Simulation summary

Task: estimate the r²SCAN result for MoMn₄Zn (space group F4̄3m).
Answer: mean spins with what they induce (Mn) 1.81 μB

Task: estimate the r2SCAN+U result for BaFeSn₂F₈ (space group P1̄).
Answer: mean spins with what they induce (Fe) 4 μB

Q: What does r2SCAN+rVV10 give for Rb₂OsCl₆ (space group I4/mmm)?
A: The mean spins with what they induce (Os) is 2 μB.

Q: What does r²SCAN give for NbNi₄Rh (space group F4̄3m)?
A: The mean spins with what they induce (Ni) is 0.35 μB and the mean spins with what they induce (Rh) is 0.37 μB.

Q: What does r²SCAN give for Ca₃Fe₂O₅Cl₂ (space group I4/mmm)?
A: The mean spins with what they induce (Fe) is 4.58 μB.

Task: estimate the r2SCAN+U result for SrCoTaO5 (space group C2/c).
Answer: mean spins with what they induce (Co) 4 μB

Task: estimate the r²SCAN result for CaRh₂As₂ (space group I4/mmm).
Answer: mean spins with what they induce (Rh) 0.33 μB

Task: estimate the r2SCAN+U result for Ac₂MnSnO₆ (space group C2/m).
Answer: mean spins with what they induce (Mn) 5 μB

Q: What does r²SCAN give for YFeSn₃ (space group Amm2)?
A: The mean spins with what they induce (Fe) is 2.53 μB.

Q: What does r2SCAN+U give for MgCrO3 (space group P-1)?
A: The mean spins with what they induce (Cr) is 2 μB.

Q: What does r2SCAN+U+rVV10 give for Cs₂CuBrCl₃ (space group I4mm)?
A: The mean spins with what they induce (Cu) is 1 μB.

Task: estimate the r2SCAN+U result for Sr2EuV2O8 (space group R-3m).
Answer: mean spins with what they induce (Eu) 6.99 μB

Q: What does r2SCAN+U give for Ce₄MoO₁₀ (space group R3̄m)?
A: The mean spins with what they induce (Mo) is 2 μB.

Q: What does r²SCAN give for BaSrBiMgO₆ (space group F4̄3m)?
A: The mean spins with what they induce (O) is 0.17 μB.

Q: What does r²SCAN give for Ag₂NbV₂S₆ (space group P1̄)?
A: The mean spins with what they induce (V) is 2.08 μB.

Task: estimate the r²SCAN result for La₂RhRuO₈ (space group P1̄).
Answer: mean spins with what they induce (Rh) 2 μB and mean spins with what they induce (Ru) 2.9 μB

Q: What does r²SCAN give for YScAs (space group I4/mmm)?
A: The mean spins with what they induce (Sc) is 1.29 μB.

Q: What does r2SCAN+U give for Y₂CrVO₈ (space group F222)?
A: The mean spins with what they induce (Cr) is 1 μB.

Task: estimate the r2SCAN+U result for KMgNiAtO₆ (space group P312).
Answer: mean spins with what they induce (Ni) 2 μB

Task: estimate the r2SCAN+U result for CsK₂Mn(PO₄)₂ (space group C2/m).
Answer: mean spins with what they induce (Mn) 4 μB

Task: estimate the r²SCAN result for SrCaCu₂O₄ (space group I4/mmm).
Answer: mean spins with what they induce (Cu) 0.55 μB

Task: estimate the r2SCAN+U+rVV10 result for Al₂VBr₈ (space group C2/c).
Answer: mean spins with what they induce (V) 3 μB

Q: What does r2SCAN+U give for CrV5O12 (space group C2)?
A: The mean spins with what they induce (Cr) is 3 μB.

Q: What does r2SCAN+U give for pyroxene SrMnGe₂O₆?
A: The mean spins with what they induce (Mn) is 5 μB.

Task: estimate the r²SCAN result for BiNiTeO₆ (space group P3̄1c).
Answer: mean spins with what they induce (Ni) 1 μB

Task: estimate the r²SCAN result for Co₂N (space group Pnnm) (remark: With all its spins parallel, the crystal lies 28 meV per spin above this order in r2SCAN, which is far less than in the model. So its spins don't follow the model, and none of these values can be relied on).
Answer: mean spins with what they induce (Co) 1.04 μB

Q: What does r2SCAN+rVV10 give for KCdRuCl₆ (space group P312)?
A: The mean spins with what they induce (Ru) is 1 μB.

Q: What does r2SCAN+U give for CaGe₂VO₇ (space group C2)?
A: The mean spins with what they induce (V) is 1 μB.

Task: estimate the r²SCAN result for double perovskite Sr₂CuIrO₆.
Answer: mean spins with what they induce (Cu) 0.85 μB and mean spins with what they induce (Ir) 2.73 μB

Task: estimate the r²SCAN result for HfCrAs (space group P-62m).
Answer: mean spins with what they induce (Cr) 2.5 μB

Q: What does r2SCAN+U give for SrHo₂CuO₅ (space group Pnma)?
A: The mean spins with what they induce (Cu) is 1 μB.

Task: estimate the r2SCAN+U+rVV10 result for Ba₂NiCl₆ (space group P2₁/c).
Answer: mean spins with what they induce (Ni) 2 μB